Calculated properties

With r2SCAN meta-GGA, we obtain for the layered perovskite TiLaKO4 (100) surface (7.6 Å thick) a mean distance to the nearest neighbour of 2.094 Å, a distance between the film's outermost nuclei of 6.091 Å and a shortest distance between two atoms of 1.709 Å.

Calculations on the (100) surface of TiNbO4 in I-4m2 (7.8 Å film) with DFT (PBEsol) yield a mean distance to the nearest neighbour of 1.875 Å, a distance between the film's outermost nuclei of 6.181 Å and a shortest distance between two atoms of 1.779 Å.

Calculations on the monoclinic ordered Ta0.5Nb0.5 (100) surface in P21/m (8.4 Å thick) with DFT (PBEsol) yield a mean distance to the nearest neighbour of 2.694 Å, a distance between the film's outermost nuclei of 7.033 Å and a shortest distance between two atoms of 2.603 Å.

With PBE+D3(BJ), we obtain for a nanosheet of monoclinic SnZrS2Se2 in P2/m (layer count 2) a mean distance to the nearest neighbour of 2.611 Å, a height between the outermost atoms of 9.189 Å and a mean spacing of the layers of 5.937 Å.

With PBE+D3(BJ), we obtain for a nanosheet of hexagonal HfSe2 in P63/mmc (1 monolayer) a mean distance to the nearest neighbour of 2.691 Å, a height between the outermost atoms of 3.368 Å and a lattice constant a of 3.636 Å.

With DFT (PBE), we obtain for the L12 Sn3La (111) surface in Pm-3m (8.3 Å thick) a mean distance to the nearest neighbour of 3.184 Å, a distance between the film's outermost nuclei of 5.635 Å and a shortest distance between two atoms of 3.089 Å.

With DFT (PBE), we obtain for the tetragonal Sn2Co (101) surface in I4/mcm (8.3 Å thick) a mean distance to the nearest neighbour of 2.616 Å, a distance between the film's outermost nuclei of 6.906 Å and a shortest distance between two atoms of 2.556 Å.

Calculations on the (110) surface of CsCl-type CsAu in Pm-3m (9.3 Å film) with DFT (PBE) yield a mean distance to the nearest neighbour of 3.740 Å, a distance between the film's outermost nuclei of 6.116 Å and a shortest distance between two atoms of 3.722 Å.

With DFT (PBEsol), we obtain for the orthorhombic Sn3Ge2Pb (010) surface in Imm2 (13.4 Å thick) a mean distance to the nearest neighbour of 2.715 Å, a distance between the film's outermost nuclei of 12.16 Å and a shortest distance between two atoms of 2.663 Å.

With DFT (PBEsol), we obtain for the rhombohedral PdCo (10-10) surface in R-3m (6.1 Å thick) a mean distance to the nearest neighbour of 2.448 Å, a distance between the film's outermost nuclei of 4.992 Å and a shortest distance between two atoms of 2.343 Å.

Calculations on the (11-20) surface of Pb2TeS in R-3m (4.4 Å film) with DFT (PBE) yield a mean distance to the nearest neighbour of 2.816 Å, a distance between the film's outermost nuclei of 2.383 Å and a shortest distance between two atoms of 2.730 Å.

With DFT (PBEsol), we obtain for a (001) surface slab of In (approximately 7 Å thick, with Sn on the outermost In sites) a mean distance to the nearest neighbour of 3.042 Å, a height between the outermost atoms of 4.706 Å and a distance from a replaced site to the nearest atom of the rest of the film of 3.042 Å.